First-principles data

## cubic CuNi₄Ti (F4̄3m), constrained to the ScNi₄Cu lattice
PBEsol results
minimum optical phonon frequency ω_min at the Γ point (imaginary modes negative): 78.52 cm⁻¹

## rhombohedral SnPb₄Se₂Te₃ (R3m), under biaxial strain of -1.5% in the (0001) plane
PBEsol results
minimum optical phonon frequency ω_min at the Γ point (imaginary modes negative): 33.55 cm⁻¹

## rhombohedral Rh₂BaSb (R3̄m)
r²SCAN results
minimum optical phonon frequency ω_min at the Γ point (imaginary modes negative): 55.77 cm⁻¹
phonon-limited basal-plane resistivity at room temperature: 23.48 μΩ-cm
e-ph resistivity at room temperature (I ∥ c): 188.7 μΩ-cm
electron-phonon interaction constant lambda: 0.330
mean free path of electrons at room temperature: 6.818 nm

## rhombohedral Ga₅B₃Sb₈ (R3m)
PET-MAD-S 1.6 (machine-learned potential) results
remark: metallic, and in good metals electrons carry most of the heat; the lattice part leaves out scattering by electrons, so may be too high
minimum optical phonon frequency ω_min at the Γ point (imaginary modes negative): 27.61 cm⁻¹
lattice thermal conductivity at room temperature, averaged over x, y and z: 22.46 W m-1 K-1
lattice thermal conductivity perpendicular to the c axis at room temperature: 24.98 W m-1 K-1
c-axis lattice thermal conductivity at room temperature: 17.41 W m-1 K-1
average lattice thermal conductivity of the isotopically pure crystal at room temperature: 23.20 W m-1 K-1

## Hf4PdHg (P4/mmm)
r²SCAN results
minimum optical phonon frequency ω_min at the Γ point (imaginary modes negative): 55.08 cm⁻¹

## orthorhombic Ge₃SeTe₂ (Immm)
PBEsol results
minimum optical phonon frequency ω_min at the Γ point (imaginary modes negative): -98.17 cm⁻¹

## gamma-MoC, +2% biaxial (0001) strain at constant perpendicular cell length
LDA results
minimum optical phonon frequency ω_min at the Γ point (imaginary modes negative): 523.5 cm⁻¹

## tetragonal PbPt₄Ti₄Si₃ (I4̄2m)
PET-OMAD-S (machine-learned potential) results
minimum optical phonon frequency ω_min at the Γ point (imaginary modes negative): 96.39 cm⁻¹
lattice thermal conductivity at room temperature, averaged over x, y and z: 14.94 W m-1 K-1
lattice thermal conductivity perpendicular to the c axis at room temperature: 15.79 W m-1 K-1
c-axis lattice thermal conductivity at room temperature: 13.23 W m-1 K-1
average lattice thermal conductivity of the isotopically pure crystal at room temperature: 15.19 W m-1 K-1

## Pd4S (P-421c), +1% uniaxial strain along [110]
PBEsol results
minimum optical phonon frequency ω_min at the Γ point (imaginary modes negative): 60.46 cm⁻¹

## cubic AlPt₂V (Fm3̄m)
PET-OMat-S (machine-learned potential) results
minimum optical phonon frequency ω_min at the Γ point (imaginary modes negative): -27.66 cm⁻¹

## trigonal Al₂MgGe₂ (P3̄m1)
HSE06 results
minimum optical phonon frequency ω_min at the Γ point (imaginary modes negative): 90.14 cm⁻¹

## tetragonal Ca₂OTe (P4/nmm)
PET-OMAD-S (machine-learned potential) results
minimum optical phonon frequency ω_min at the Γ point (imaginary modes negative): 59.23 cm⁻¹

## tetragonal Ga₂InAsSb₂ (I4̄m2)
PET-MAD-S 1.6 (machine-learned potential) results
minimum optical phonon frequency ω_min at the Γ point (imaginary modes negative): 46.67 cm⁻¹
lattice thermal conductivity at room temperature, averaged over x, y and z: 10.96 W m-1 K-1
lattice thermal conductivity perpendicular to the c axis at room temperature: 12.39 W m-1 K-1
average lattice thermal conductivity of the isotopically pure crystal at room temperature: 11.07 W m-1 K-1

## hexagonal MgBaAs₂ (P6̄m2)
vdW-DF3-opt1 results
minimum optical phonon frequency ω_min at the Γ point (imaginary modes negative): -38.83 cm⁻¹

## tetragonal NiWHf₂ (P4/mmm), constrained to the Ti₂WNi lattice
HSE06 results
minimum optical phonon frequency ω_min at the Γ point (imaginary modes negative): 105.8 cm⁻¹

## monoclinic ordered Mg₀.₆Zn₀.₄S₀.₂Te₀.₈ (Cm)
PBEsol results
minimum optical phonon frequency ω_min at the Γ point (imaginary modes negative): 40.12 cm⁻¹

## tetragonal AsSbOS₂ (P4/nmm)
rVV10 results
minimum optical phonon frequency ω_min at the Γ point (imaginary modes negative): -205.2 cm⁻¹

## rhombohedral ordered Sn₀.₅Ge₀.₂Si₀.₃ (R3m)
PET-MAD-S 1.6 (machine-learned potential) results
minimum optical phonon frequency ω_min at the Γ point (imaginary modes negative): 29.16 cm⁻¹

## tetragonal TiYSb (P4/nmm)
HSE06 results
minimum optical phonon frequency ω_min at the Γ point (imaginary modes negative): 90.70 cm⁻¹

## trigonal Zn₃Cd₃S₂Te₄ (P3m1), applied [11̄00]–[0001] shear of +1.12%
PET-OMAD-S (machine-learned potential) results
minimum optical phonon frequency ω_min at the Γ point (imaginary modes negative): 21.33 cm⁻¹

## orthorhombic Ti₂HfN₂ (Immm), under 10 GPa
HISS results
minimum optical phonon frequency ω_min at the Γ point (imaginary modes negative): 163.7 cm⁻¹

## monoclinic AgSbS (C2/m), under 6 GPa
LDA results
minimum optical phonon frequency ω_min at the Γ point (imaginary modes negative): 55.01 cm⁻¹

## TeO2 (Aea2)
rVV10 results
minimum optical phonon frequency ω_min at the Γ point (imaginary modes negative): -51.24 cm⁻¹

## eta-Sn₄Au (Ccce), uniaxial strain ε = +1.6% along [001]
PET-OMat-S (machine-learned potential) results
minimum optical phonon frequency ω_min at the Γ point (imaginary modes negative): 25.81 cm⁻¹